Relaxed structures from a DFT study of an adlayer of atomic F on Al/Cu-terminated η2-CuAl(001) (axes b < c < a)

They can include metastable forms and reference structures, such as a clean host or a free molecule. Learned potentials proposed many of the starting structures, and made any amorphous part.

A slab (Al60Cu55F15), relaxed in rev-vdW-DF2 with the first 80 atoms held:
130
Lattice="11.861 0 0 -5.7262 10.3872 0 0 0 27.5" pbc="T T F"
Al 3.222 1.439 6
Cu 5.719 1.651 6.026
Al -0.295 3.516 6
Cu 2.202 3.728 6.026
Al 8.048 5.594 6
Cu -1.315 5.806 6.026
Al 4.531 7.671 6
Cu 7.028 7.883 6.026
Al 1.013 9.749 6
Cu 3.511 9.961 6.026
Al 8.217 1.863 6.053
Al 4.699 3.94 6.053
Al 1.182 6.018 6.053
Al -2.335 8.095 6.053
Al 6.008 10.173 6.053
Cu 1.074 1.818 7.314
Cu 9.417 3.895 7.314
Cu 5.9 5.973 7.314
Cu 2.382 8.05 7.314
Cu -1.135 10.128 7.314
Cu 10.333 1.429 7.399
Cu 6.815 3.507 7.399
Cu 3.298 5.584 7.399
Cu -0.219 7.662 7.399
Cu -3.737 9.739 7.399
Al 5.745 1.694 8.638
Al 2.228 3.772 8.638
Al -1.29 5.849 8.638
Al 7.054 7.926 8.638
Al 3.536 10.004 8.638
Al 2.954 0.985 8.86
Al -0.563 3.063 8.86
Al 7.78 5.14 8.86
Al 4.263 7.217 8.86
Al 0.745 9.295 8.86
Al 0.163 0.276 9.083
Al 8.507 2.353 9.083
Al 4.989 4.431 9.083
Al 1.472 6.508 9.083
Al -2.046 8.586 9.083
Cu 7.436 0.541 10.321
Cu 3.919 2.618 10.321
Cu 0.401 4.696 10.321
Cu -3.116 6.773 10.321
Cu 5.227 8.851 10.321
Cu 4.834 0.152 10.406
Cu 1.317 2.229 10.406
Cu -2.201 4.307 10.406
Cu 6.143 6.384 10.406
Cu 2.625 8.462 10.406
Al 9.552 0.107 11.668
Cu 0.189 0.319 11.694
Al 2.686 0.531 11.72
Al 6.035 2.185 11.668
Cu 8.532 2.397 11.694
Al -0.832 2.608 11.72
Al 2.517 4.262 11.668
Cu 5.015 4.474 11.694
Al 7.512 4.686 11.72
Al -1 6.34 11.668
Cu 1.497 6.551 11.694
Al 3.995 6.763 11.72
Al -4.518 8.417 11.668
Cu -2.02 8.629 11.694
Al 0.477 8.841 11.72
Cu 7.404 0.486 12.982
Cu 3.886 2.564 12.982
Cu 0.369 4.641 12.982
Cu -3.148 6.718 12.982
Cu 5.195 8.796 12.982
Cu 4.802 0.097 13.067
Cu 1.284 2.175 13.067
Cu -2.233 4.252 13.067
Cu 6.111 6.33 13.067
Cu 2.593 8.407 13.067
Al 0.214 0.362 14.305
Al 8.557 2.44 14.305
Al 5.04 4.517 14.305
Al 1.523 6.595 14.305
Al -1.995 8.672 14.305
Al 2.989 0.926 14.641
Al 5.798 1.636 14.607
Al 7.825 5.124 14.623
Al -1.261 5.907 14.631
Al 0.771 9.222 14.617
Al 3.527 10.1 14.557
Al -0.585 3.124 14.716
Al 4.186 7.274 14.708
Al 6.993 7.892 14.65
Al 2.139 3.626 14.778
Cu 4.161 2.906 15.955
Cu 6.79 3.351 15.973
Cu 0.644 5.162 16.017
Cu 3.235 5.405 15.964
Cu -2.964 7.15 16.006
Cu 5.348 9.197 16.035
Cu 10.262 1.365 16.081
Cu -3.918 9.623 16.076
Cu 7.692 1.024 16.227
Cu -0.392 7.587 16.214
Cu 2.178 1.599 16.761
Cu 7.067 5.562 16.843
Cu 0.423 9.755 16.916
Cu 5 6.867 16.971
Cu -0.051 2.98 17.072
Al 3.315 9.824 17.449
Al 8.893 3.12 17.501
Al -1.96 9.71 17.551
Al 5.507 1.601 17.683
Al 5.087 4.441 17.741
Al 7.138 7.766 17.809
Al 11.762 0.024 18.064
F -2.245 4.734 18.105
Al 2.275 4.998 18.133
Al -2.167 6.587 18.228
F 2.549 8.422 18.169
F 1.127 3.825 18.643
Al 0.731 7.73 18.604
F 4.129 0.804 18.653
F 0.787 1.274 18.79
F 5.655 2.983 18.833
F -2.166 8.551 18.859
F 4.386 10.256 18.873
F 8.54 2.485 19.016
F 3.768 4.602 19.062
F 8.128 6.739 19.127
F 6.695 9.001 19.058
F 1.771 6.352 19.166
F -0.693 6.548 19.182
F 0.569 8.844 19.842

A slab (Al60Cu55F15), relaxed in rev-vdW-DF2 with the first 80 atoms held:
130
Lattice="11.861 0 0 -5.7262 10.3872 0 0 0 27.5" pbc="T T F"
Al 3.222 1.439 6
Cu 5.719 1.651 6.026
Al -0.295 3.516 6
Cu 2.202 3.728 6.026
Al 8.048 5.594 6
Cu -1.315 5.806 6.026
Al 4.531 7.671 6
Cu 7.028 7.883 6.026
Al 1.013 9.749 6
Cu 3.511 9.961 6.026
Al 8.217 1.863 6.053
Al 4.699 3.94 6.053
Al 1.182 6.018 6.053
Al -2.335 8.095 6.053
Al 6.008 10.173 6.053
Cu 1.074 1.818 7.314
Cu 9.417 3.895 7.314
Cu 5.9 5.973 7.314
Cu 2.382 8.05 7.314
Cu -1.135 10.128 7.314
Cu 10.333 1.429 7.399
Cu 6.815 3.507 7.399
Cu 3.298 5.584 7.399
Cu -0.219 7.662 7.399
Cu -3.737 9.739 7.399
Al 5.745 1.694 8.638
Al 2.228 3.772 8.638
Al -1.29 5.849 8.638
Al 7.054 7.926 8.638
Al 3.536 10.004 8.638
Al 2.954 0.985 8.86
Al -0.563 3.063 8.86
Al 7.78 5.14 8.86
Al 4.263 7.217 8.86
Al 0.745 9.295 8.86
Al 0.163 0.276 9.083
Al 8.507 2.353 9.083
Al 4.989 4.431 9.083
Al 1.472 6.508 9.083
Al -2.046 8.586 9.083
Cu 7.436 0.541 10.321
Cu 3.919 2.618 10.321
Cu 0.401 4.696 10.321
Cu -3.116 6.773 10.321
Cu 5.227 8.851 10.321
Cu 4.834 0.152 10.406
Cu 1.317 2.229 10.406
Cu -2.201 4.307 10.406
Cu 6.143 6.384 10.406
Cu 2.625 8.462 10.406
Al 9.552 0.107 11.668
Cu 0.189 0.319 11.694
Al 2.686 0.531 11.72
Al 6.035 2.185 11.668
Cu 8.532 2.397 11.694
Al -0.832 2.608 11.72
Al 2.517 4.262 11.668
Cu 5.015 4.474 11.694
Al 7.512 4.686 11.72
Al -1 6.34 11.668
Cu 1.497 6.551 11.694
Al 3.995 6.763 11.72
Al -4.518 8.417 11.668
Cu -2.02 8.629 11.694
Al 0.477 8.841 11.72
Cu 7.404 0.486 12.982
Cu 3.886 2.564 12.982
Cu 0.369 4.641 12.982
Cu -3.148 6.718 12.982
Cu 5.195 8.796 12.982
Cu 4.802 0.097 13.067
Cu 1.284 2.175 13.067
Cu -2.233 4.252 13.067
Cu 6.111 6.33 13.067
Cu 2.593 8.407 13.067
Al 0.214 0.362 14.305
Al 8.557 2.44 14.305
Al 5.04 4.517 14.305
Al 1.523 6.595 14.305
Al -1.995 8.672 14.305
Al 2.984 0.983 14.576
Al 2.254 3.793 14.582
Al -1.318 5.857 14.599
Al 3.54 9.981 14.624
Al 5.71 1.7 14.699
Al -0.594 3.153 14.75
Al 7.812 5.161 14.724
Al 4.298 7.217 14.699
Al 7.048 7.949 14.678
Al 0.754 9.373 14.86
Cu 10.292 1.326 15.941
Cu 0.614 5.056 15.915
Cu 7.696 0.931 16.027
Cu -0.259 7.47 15.972
Cu 1.132 1.79 16.067
Cu 4.075 3.033 16.136
Cu 6.787 3.393 16.117
Cu 3.173 5.479 16.108
Cu -3.825 9.702 16.075
Cu -2.852 7.205 16.184
Cu 2.554 8.122 16.216
Cu 5.409 9.325 16.216
Cu 3.484 0.91 16.969
Cu 7.25 5.689 17.091
Cu 4.938 7.037 17.092
Al 8.951 3.012 17.283
Al -1.195 9.15 17.495
Al 5.133 4.65 17.628
Al 5.809 1.294 17.688
Al 7.091 8.039 17.689
F -2.026 4.459 17.843
F 1.011 3.011 17.887
Al 1.276 6.095 18.054
Al 10.186 0.573 18.244
Al 2.7 3.275 18.362
Al -2.017 6.307 18.394
F 0.188 9.967 18.391
Al 1.588 0.453 18.454
F 1.932 7.589 18.49
F 9.326 2.091 18.825
F -0.306 5.979 18.93
F -1.668 8.123 18.896
F -0.066 0.844 19.063
F 6.307 2.144 19.055
F 4.286 3.92 19.092
F 2.034 4.849 19.116
F -4.312 9.156 19.149
F 3.774 9.73 19.126
F 2.412 1.763 19.482
F -3.085 6.027 19.66

A slab (Al60Cu55F15), relaxed in rev-vdW-DF2 with the first 80 atoms held:
130
Lattice="11.861 0 0 -5.7262 10.3872 0 0 0 27.5" pbc="T T F"
Al 3.222 1.439 6
Cu 5.719 1.651 6.026
Al -0.295 3.516 6
Cu 2.202 3.728 6.026
Al 8.048 5.594 6
Cu -1.315 5.806 6.026
Al 4.531 7.671 6
Cu 7.028 7.883 6.026
Al 1.013 9.749 6
Cu 3.511 9.961 6.026
Al 8.217 1.863 6.053
Al 4.699 3.94 6.053
Al 1.182 6.018 6.053
Al -2.335 8.095 6.053
Al 6.008 10.173 6.053
Cu 1.074 1.818 7.314
Cu 9.417 3.895 7.314
Cu 5.9 5.973 7.314
Cu 2.382 8.05 7.314
Cu -1.135 10.128 7.314
Cu 10.333 1.429 7.399
Cu 6.815 3.507 7.399
Cu 3.298 5.584 7.399
Cu -0.219 7.662 7.399
Cu -3.737 9.739 7.399
Al 5.745 1.694 8.638
Al 2.228 3.772 8.638
Al -1.29 5.849 8.638
Al 7.054 7.926 8.638
Al 3.536 10.004 8.638
Al 2.954 0.985 8.86
Al -0.563 3.063 8.86
Al 7.78 5.14 8.86
Al 4.263 7.217 8.86
Al 0.745 9.295 8.86
Al 0.163 0.276 9.083
Al 8.507 2.353 9.083
Al 4.989 4.431 9.083
Al 1.472 6.508 9.083
Al -2.046 8.586 9.083
Cu 7.436 0.541 10.321
Cu 3.919 2.618 10.321
Cu 0.401 4.696 10.321
Cu -3.116 6.773 10.321
Cu 5.227 8.851 10.321
Cu 4.834 0.152 10.406
Cu 1.317 2.229 10.406
Cu -2.201 4.307 10.406
Cu 6.143 6.384 10.406
Cu 2.625 8.462 10.406
Al 9.552 0.107 11.668
Cu 0.189 0.319 11.694
Al 2.686 0.531 11.72
Al 6.035 2.185 11.668
Cu 8.532 2.397 11.694
Al -0.832 2.608 11.72
Al 2.517 4.262 11.668
Cu 5.015 4.474 11.694
Al 7.512 4.686 11.72
Al -1 6.34 11.668
Cu 1.497 6.551 11.694
Al 3.995 6.763 11.72
Al -4.518 8.417 11.668
Cu -2.02 8.629 11.694
Al 0.477 8.841 11.72
Cu 7.404 0.486 12.982
Cu 3.886 2.564 12.982
Cu 0.369 4.641 12.982
Cu -3.148 6.718 12.982
Cu 5.195 8.796 12.982
Cu 4.802 0.097 13.067
Cu 1.284 2.175 13.067
Cu -2.233 4.252 13.067
Cu 6.111 6.33 13.067
Cu 2.593 8.407 13.067
Al 0.214 0.362 14.305
Al 8.557 2.44 14.305
Al 5.04 4.517 14.305
Al 1.523 6.595 14.305
Al -1.995 8.672 14.305
Al 3.58 10.089 14.542
Al 5.823 1.694 14.574
Al -1.32 5.847 14.567
Al 3.03 0.983 14.688
Al -0.622 3.113 14.678
Al 2.192 3.659 14.733
Al 7.807 5.154 14.696
Al 4.189 7.275 14.699
Al 7.01 7.907 14.653
Al 0.824 9.348 14.89
Cu 0.58 5.053 15.912
Cu -0.332 7.496 15.918
Cu 4.189 2.913 16.013
Cu 3.159 5.452 16.042
Cu -3.791 9.636 15.975
Cu 7.719 0.908 16.136
Cu 10.287 1.353 16.103
Cu 6.777 3.398 16.068
Cu -2.895 7.109 16.13
Cu 5.396 9.295 16.142
Cu 2.885 8.741 16.506
Cu 0.597 2.691 16.722
Cu 4.921 7.01 16.992
Cu 2.63 1.402 17.077
Cu 7.205 5.657 17.067
Al 8.886 3.206 17.247
Al -1.746 9.085 17.259
Al 5.653 1.608 17.541
Al 5.024 4.66 17.523
Al 7.043 8.011 17.612
Al 0.504 0.425 17.843
F -1.924 4.515 17.848
Al 1.318 6.093 17.963
F -0.687 10.339 17.984
F 1.955 7.657 18.215
Al 9.495 0.712 18.367
Al -2.025 6.337 18.393
F -1.854 8.192 18.817
F 8.928 2.359 18.873
F -0.275 6.162 18.863
F -4.763 9.262 18.922
F 5.948 2.143 19.106
F 11.111 0.733 19.17
F 2.879 9.976 19.201
F 4.556 4.473 19.29
F 1.992 5.084 19.335
F 2.711 2.416 19.574
F -3.044 5.995 19.679
Al 3.099 3.942 20.126
F 3.167 4.268 21.731

A slab (Al60Cu55F15), relaxed in rev-vdW-DF2 with the first 80 atoms held:
130
Lattice="11.861 0 0 -5.7262 10.3872 0 0 0 27.5" pbc="T T F"
Al 3.222 1.439 6
Cu 5.719 1.651 6.026
Al -0.295 3.516 6
Cu 2.202 3.728 6.026
Al 8.048 5.594 6
Cu -1.315 5.806 6.026
Al 4.531 7.671 6
Cu 7.028 7.883 6.026
Al 1.013 9.749 6
Cu 3.511 9.961 6.026
Al 8.217 1.863 6.053
Al 4.699 3.94 6.053
Al 1.182 6.018 6.053
Al -2.335 8.095 6.053
Al 6.008 10.173 6.053
Cu 1.074 1.818 7.314
Cu 9.417 3.895 7.314
Cu 5.9 5.973 7.314
Cu 2.382 8.05 7.314
Cu -1.135 10.128 7.314
Cu 10.333 1.429 7.399
Cu 6.815 3.507 7.399
Cu 3.298 5.584 7.399
Cu -0.219 7.662 7.399
Cu -3.737 9.739 7.399
Al 5.745 1.694 8.638
Al 2.228 3.772 8.638
Al -1.29 5.849 8.638
Al 7.054 7.926 8.638
Al 3.536 10.004 8.638
Al 2.954 0.985 8.86
Al -0.563 3.063 8.86
Al 7.78 5.14 8.86
Al 4.263 7.217 8.86
Al 0.745 9.295 8.86
Al 0.163 0.276 9.083
Al 8.507 2.353 9.083
Al 4.989 4.431 9.083
Al 1.472 6.508 9.083
Al -2.046 8.586 9.083
Cu 7.436 0.541 10.321
Cu 3.919 2.618 10.321
Cu 0.401 4.696 10.321
Cu -3.116 6.773 10.321
Cu 5.227 8.851 10.321
Cu 4.834 0.152 10.406
Cu 1.317 2.229 10.406
Cu -2.201 4.307 10.406
Cu 6.143 6.384 10.406
Cu 2.625 8.462 10.406
Al 9.552 0.107 11.668
Cu 0.189 0.319 11.694
Al 2.686 0.531 11.72
Al 6.035 2.185 11.668
Cu 8.532 2.397 11.694
Al -0.832 2.608 11.72
Al 2.517 4.262 11.668
Cu 5.015 4.474 11.694
Al 7.512 4.686 11.72
Al -1 6.34 11.668
Cu 1.497 6.551 11.694
Al 3.995 6.763 11.72
Al -4.518 8.417 11.668
Cu -2.02 8.629 11.694
Al 0.477 8.841 11.72
Cu 7.404 0.486 12.982
Cu 3.886 2.564 12.982
Cu 0.369 4.641 12.982
Cu -3.148 6.718 12.982
Cu 5.195 8.796 12.982
Cu 4.802 0.097 13.067
Cu 1.284 2.175 13.067
Cu -2.233 4.252 13.067
Cu 6.111 6.33 13.067
Cu 2.593 8.407 13.067
Al 0.214 0.362 14.305
Al 8.557 2.44 14.305
Al 5.04 4.517 14.305
Al 1.523 6.595 14.305
Al -1.995 8.672 14.305
Al -1.244 5.931 14.467
Al 2.288 3.796 14.553
Al 7.068 7.937 14.621
Al 3.517 9.963 14.595
Al 2.911 0.988 14.676
Al 5.679 1.683 14.696
Al 7.808 5.127 14.704
Al 4.295 7.252 14.722
Al 0.749 9.312 14.745
Al -0.567 3.101 14.894
Cu 0.614 5.039 15.934
Cu 7.68 0.936 15.986
Cu 10.278 1.176 16.003
Cu 3.223 5.508 16.013
Cu -2.883 7.106 16.009
Cu 5.457 9.209 15.96
Cu 6.66 3.4 16.06
Cu -0.301 7.463 16.063
Cu -3.797 9.553 16.165
Cu 4.167 3.086 16.278
Cu 9.135 3.224 16.618
Cu 3.126 1.082 17.079
Cu 7.857 5.234 17.225
Al -1.546 5.307 17.241
Cu 4.19 7.45 17.206
Cu 1.022 9.103 17.159
Al 2.042 3.586 17.375
Al 5.393 5.277 17.36
Al 0.431 0.691 17.453
Al -1.678 8.917 17.528
F 0.89 2.374 18.067
Al 1.016 6.172 18.084
Al 7.695 7.491 18.113
F 7.74 0.091 18.258
Al 9.522 0.324 18.263
F -1.033 10.31 18.343
F 3.958 8.981 18.514
Al 4.785 2.7 18.65
F 1.855 4.699 18.82
F -0.623 5.707 18.793
F 11.291 0.476 18.931
Al 8.081 3.233 18.882
F -2.61 8.154 18.904
F 4.975 4.483 18.988
F 1.607 7.475 18.964
F 6.486 2.37 19.123
F 6.533 8.064 19.164
F 9.129 1.81 19.309
F 3.763 2.176 19.858
F 8.221 4.227 20.21

A slab (Al60Cu55F15), relaxed in rev-vdW-DF2 with the first 80 atoms held:
130
Lattice="11.861 0 0 -5.7262 10.3872 0 0 0 27.5" pbc="T T F"
Al 3.222 1.439 6
Cu 5.719 1.651 6.026
Al -0.295 3.516 6
Cu 2.202 3.728 6.026
Al 8.048 5.594 6
Cu -1.315 5.806 6.026
Al 4.531 7.671 6
Cu 7.028 7.883 6.026
Al 1.013 9.749 6
Cu 3.511 9.961 6.026
Al 8.217 1.863 6.053
Al 4.699 3.94 6.053
Al 1.182 6.018 6.053
Al -2.335 8.095 6.053
Al 6.008 10.173 6.053
Cu 1.074 1.818 7.314
Cu 9.417 3.895 7.314
Cu 5.9 5.973 7.314
Cu 2.382 8.05 7.314
Cu -1.135 10.128 7.314
Cu 10.333 1.429 7.399
Cu 6.815 3.507 7.399
Cu 3.298 5.584 7.399
Cu -0.219 7.662 7.399
Cu -3.737 9.739 7.399
Al 5.745 1.694 8.638
Al 2.228 3.772 8.638
Al -1.29 5.849 8.638
Al 7.054 7.926 8.638
Al 3.536 10.004 8.638
Al 2.954 0.985 8.86
Al -0.563 3.063 8.86
Al 7.78 5.14 8.86
Al 4.263 7.217 8.86
Al 0.745 9.295 8.86
Al 0.163 0.276 9.083
Al 8.507 2.353 9.083
Al 4.989 4.431 9.083
Al 1.472 6.508 9.083
Al -2.046 8.586 9.083
Cu 7.436 0.541 10.321
Cu 3.919 2.618 10.321
Cu 0.401 4.696 10.321
Cu -3.116 6.773 10.321
Cu 5.227 8.851 10.321
Cu 4.834 0.152 10.406
Cu 1.317 2.229 10.406
Cu -2.201 4.307 10.406
Cu 6.143 6.384 10.406
Cu 2.625 8.462 10.406
Al 9.552 0.107 11.668
Cu 0.189 0.319 11.694
Al 2.686 0.531 11.72
Al 6.035 2.185 11.668
Cu 8.532 2.397 11.694
Al -0.832 2.608 11.72
Al 2.517 4.262 11.668
Cu 5.015 4.474 11.694
Al 7.512 4.686 11.72
Al -1 6.34 11.668
Cu 1.497 6.551 11.694
Al 3.995 6.763 11.72
Al -4.518 8.417 11.668
Cu -2.02 8.629 11.694
Al 0.477 8.841 11.72
Cu 7.404 0.486 12.982
Cu 3.886 2.564 12.982
Cu 0.369 4.641 12.982
Cu -3.148 6.718 12.982
Cu 5.195 8.796 12.982
Cu 4.802 0.097 13.067
Cu 1.284 2.175 13.067
Cu -2.233 4.252 13.067
Cu 6.111 6.33 13.067
Cu 2.593 8.407 13.067
Al 0.214 0.362 14.305
Al 8.557 2.44 14.305
Al 5.04 4.517 14.305
Al 1.523 6.595 14.305
Al -1.995 8.672 14.305
Al -1.275 5.872 14.534
Al 2.973 0.951 14.646
Al 5.735 1.737 14.596
Al 7.136 7.991 14.581
Al 2.258 3.738 14.668
Al 7.812 5.162 14.724
Al 4.306 7.223 14.727
Al 3.532 9.937 14.675
Al -0.516 3.076 14.764
Al 0.682 9.426 14.773
Cu -0.229 7.514 15.917
Cu 7.63 0.901 15.97
Cu 10.168 1.345 15.98
Cu 6.689 3.386 16.04
Cu 0.589 5.029 15.956
Cu 2.294 8.133 16.083
Cu 5.569 9.329 16.101
Cu 4.162 3.124 16.198
Cu 3.104 5.514 16.154
Cu -2.8 7.026 16.173
Cu -3.69 9.545 16.202
Cu -1.813 4.333 16.536
Cu 2.598 1.395 16.924
Cu 4.41 7.456 17.161
Al 5.379 5.173 17.34
Cu 7.9 5.155 17.273
Al -1.503 9.031 17.335
Al 6.882 7.473 17.399
Al 8.523 2.633 17.704
Al 5.493 1.811 17.835
F 5.175 0.034 18.046
Al 1.29 6.077 18.097
Al 10.297 0.293 18.165
Al 3.286 3.607 18.527
F 1.925 2.509 18.59
Al -2.047 6.201 18.627
Al -4.164 10.045 18.627
F 1.592 7.617 18.698
F 7.017 2.021 18.764
F -1.651 8.011 18.839
F 3.872 9.289 18.823
F -0.32 5.729 18.905
F 9.513 1.722 18.995
F 4.71 4.723 18.995
F 7.172 8.342 19.001
F 0.004 0.42 19.073
F 4.429 2.309 19.234
F 2.202 4.929 19.181
F -3.054 10.361 19.827
F -2.795 5.82 20.068

A slab (Al60Cu55F15), relaxed in rev-vdW-DF2 with the first 80 atoms held:
130
Lattice="11.861 0 0 -5.7262 10.3872 0 0 0 27.5" pbc="T T F"
Al 3.222 1.439 6
Cu 5.719 1.651 6.026
Al -0.295 3.516 6
Cu 2.202 3.728 6.026
Al 8.048 5.594 6
Cu -1.315 5.806 6.026
Al 4.531 7.671 6
Cu 7.028 7.883 6.026
Al 1.013 9.749 6
Cu 3.511 9.961 6.026
Al 8.217 1.863 6.053
Al 4.699 3.94 6.053
Al 1.182 6.018 6.053
Al -2.335 8.095 6.053
Al 6.008 10.173 6.053
Cu 1.074 1.818 7.314
Cu 9.417 3.895 7.314
Cu 5.9 5.973 7.314
Cu 2.382 8.05 7.314
Cu -1.135 10.128 7.314
Cu 10.333 1.429 7.399
Cu 6.815 3.507 7.399
Cu 3.298 5.584 7.399
Cu -0.219 7.662 7.399
Cu -3.737 9.739 7.399
Al 5.745 1.694 8.638
Al 2.228 3.772 8.638
Al -1.29 5.849 8.638
Al 7.054 7.926 8.638
Al 3.536 10.004 8.638
Al 2.954 0.985 8.86
Al -0.563 3.063 8.86
Al 7.78 5.14 8.86
Al 4.263 7.217 8.86
Al 0.745 9.295 8.86
Al 0.163 0.276 9.083
Al 8.507 2.353 9.083
Al 4.989 4.431 9.083
Al 1.472 6.508 9.083
Al -2.046 8.586 9.083
Cu 7.436 0.541 10.321
Cu 3.919 2.618 10.321
Cu 0.401 4.696 10.321
Cu -3.116 6.773 10.321
Cu 5.227 8.851 10.321
Cu 4.834 0.152 10.406
Cu 1.317 2.229 10.406
Cu -2.201 4.307 10.406
Cu 6.143 6.384 10.406
Cu 2.625 8.462 10.406
Al 9.552 0.107 11.668
Cu 0.189 0.319 11.694
Al 2.686 0.531 11.72
Al 6.035 2.185 11.668
Cu 8.532 2.397 11.694
Al -0.832 2.608 11.72
Al 2.517 4.262 11.668
Cu 5.015 4.474 11.694
Al 7.512 4.686 11.72
Al -1 6.34 11.668
Cu 1.497 6.551 11.694
Al 3.995 6.763 11.72
Al -4.518 8.417 11.668
Cu -2.02 8.629 11.694
Al 0.477 8.841 11.72
Cu 7.404 0.486 12.982
Cu 3.886 2.564 12.982
Cu 0.369 4.641 12.982
Cu -3.148 6.718 12.982
Cu 5.195 8.796 12.982
Cu 4.802 0.097 13.067
Cu 1.284 2.175 13.067
Cu -2.233 4.252 13.067
Cu 6.111 6.33 13.067
Cu 2.593 8.407 13.067
Al 0.214 0.362 14.305
Al 8.557 2.44 14.305
Al 5.04 4.517 14.305
Al 1.523 6.595 14.305
Al -1.995 8.672 14.305
Al -1.276 5.873 14.535
Al 2.972 0.95 14.644
Al 5.735 1.737 14.596
Al 7.134 7.992 14.582
Al 2.258 3.737 14.668
Al 7.812 5.163 14.724
Al 4.305 7.223 14.724
Al 3.533 9.936 14.675
Al -0.517 3.077 14.765
Al 0.683 9.426 14.772
Cu -0.229 7.515 15.917
Cu 7.63 0.901 15.971
Cu 10.167 1.346 15.979
Cu 6.69 3.387 16.038
Cu 0.59 5.031 15.955
Cu 2.295 8.133 16.083
Cu 5.569 9.333 16.105
Cu 4.163 3.126 16.199
Cu 3.106 5.513 16.152
Cu -2.801 7.028 16.172
Cu -3.691 9.546 16.202
Cu -1.808 4.337 16.54
Cu 2.605 1.392 16.923
Cu 4.413 7.454 17.156
Al 5.381 5.173 17.34
Cu 7.903 5.156 17.274
Al -1.503 9.036 17.333
Al 6.883 7.474 17.401
Al 8.524 2.636 17.702
Al 5.495 1.812 17.833
F 5.178 0.036 18.047
Al 1.289 6.077 18.094
Al 10.301 0.301 18.167
Al 3.29 3.607 18.525
F 1.929 2.508 18.59
Al -2.047 6.204 18.626
Al -4.162 10.047 18.626
F 1.598 7.616 18.697
F 7.021 2.019 18.762
F -1.651 8.015 18.836
F 3.872 9.304 18.834
F -0.319 5.735 18.908
F 9.519 1.733 18.994
F 4.711 4.725 18.996
F 7.171 8.345 19.003
F 0.01 0.428 19.072
F 4.434 2.311 19.235
F 2.203 4.929 19.176
F -3.051 10.36 19.826
F -2.793 5.831 20.07

A slab (Al60Cu55F15), relaxed in rev-vdW-DF2 with the first 80 atoms held:
130
Lattice="11.861 0 0 -5.7262 10.3872 0 0 0 27.5" pbc="T T F"
Al 3.222 1.439 6
Cu 5.719 1.651 6.026
Al -0.295 3.516 6
Cu 2.202 3.728 6.026
Al 8.048 5.594 6
Cu -1.315 5.806 6.026
Al 4.531 7.671 6
Cu 7.028 7.883 6.026
Al 1.013 9.749 6
Cu 3.511 9.961 6.026
Al 8.217 1.863 6.053
Al 4.699 3.94 6.053
Al 1.182 6.018 6.053
Al -2.335 8.095 6.053
Al 6.008 10.173 6.053
Cu 1.074 1.818 7.314
Cu 9.417 3.895 7.314
Cu 5.9 5.973 7.314
Cu 2.382 8.05 7.314
Cu -1.135 10.128 7.314
Cu 10.333 1.429 7.399
Cu 6.815 3.507 7.399
Cu 3.298 5.584 7.399
Cu -0.219 7.662 7.399
Cu -3.737 9.739 7.399
Al 5.745 1.694 8.638
Al 2.228 3.772 8.638
Al -1.29 5.849 8.638
Al 7.054 7.926 8.638
Al 3.536 10.004 8.638
Al 2.954 0.985 8.86
Al -0.563 3.063 8.86
Al 7.78 5.14 8.86
Al 4.263 7.217 8.86
Al 0.745 9.295 8.86
Al 0.163 0.276 9.083
Al 8.507 2.353 9.083
Al 4.989 4.431 9.083
Al 1.472 6.508 9.083
Al -2.046 8.586 9.083
Cu 7.436 0.541 10.321
Cu 3.919 2.618 10.321
Cu 0.401 4.696 10.321
Cu -3.116 6.773 10.321
Cu 5.227 8.851 10.321
Cu 4.834 0.152 10.406
Cu 1.317 2.229 10.406
Cu -2.201 4.307 10.406
Cu 6.143 6.384 10.406
Cu 2.625 8.462 10.406
Al 9.552 0.107 11.668
Cu 0.189 0.319 11.694
Al 2.686 0.531 11.72
Al 6.035 2.185 11.668
Cu 8.532 2.397 11.694
Al -0.832 2.608 11.72
Al 2.517 4.262 11.668
Cu 5.015 4.474 11.694
Al 7.512 4.686 11.72
Al -1 6.34 11.668
Cu 1.497 6.551 11.694
Al 3.995 6.763 11.72
Al -4.518 8.417 11.668
Cu -2.02 8.629 11.694
Al 0.477 8.841 11.72
Cu 7.404 0.486 12.982
Cu 3.886 2.564 12.982
Cu 0.369 4.641 12.982
Cu -3.148 6.718 12.982
Cu 5.195 8.796 12.982
Cu 4.802 0.097 13.067
Cu 1.284 2.175 13.067
Cu -2.233 4.252 13.067
Cu 6.111 6.33 13.067
Cu 2.593 8.407 13.067
Al 0.214 0.362 14.305
Al 8.557 2.44 14.305
Al 5.04 4.517 14.305
Al 1.523 6.595 14.305
Al -1.995 8.672 14.305
Al 5.81 1.744 14.477
Al 7.095 8.01 14.499
Al 2.22 3.759 14.614
Al 3.533 9.952 14.627
Al 2.97 0.984 14.683
Al -0.507 3.067 14.747
Al 7.713 5.172 14.662
Al 4.289 7.17 14.677
Al 0.774 9.306 14.722
Al -1.427 5.655 14.922
Cu 10.212 1.315 15.942
Cu 4.188 2.931 15.915
Cu 7.631 0.88 16.036
Cu 6.753 3.373 16.001
Cu 0.733 5.141 16.039
Cu -0.314 7.522 16.01
Cu 5.49 9.211 16.028
Cu 3.257 5.36 16.055
Cu -3.035 7.175 16.113
Cu -3.889 9.644 16.056
Cu -1.123 3.871 16.998
Cu 8.416 5.032 17.04
Cu 3.935 7.571 16.994
Cu 3.168 1.016 17.143
Cu 0.605 9.531 17.186
Al 6.548 7.069 17.273
Al -1.796 9.12 17.319
Al 5.598 1.464 17.446
Al 8.682 2.674 17.47
Al 4.867 4.233 17.892
Al 9.791 0.178 18.011
F 1.937 2.391 18.001
Al 1.762 4.125 18.187
Al 0.541 7.003 18.245
F 5.786 5.697 18.391
Al -4.669 9.931 18.392
F 3.444 9.037 18.495
F 6.759 8.168 18.744
F 5.623 2.809 18.796
F 0.164 3.877 18.827
Al -2.566 6.443 18.825
F 11.327 0.216 18.948
F 8.898 1.485 18.929
F 1.725 5.875 18.916
F -2.292 8.267 18.872
F 3.453 4.177 19.003
F 0.922 8.417 19.128
F -0.822 6.295 19.192
F 1.999 0.049 19.675
F 8.451 6.094 20.213
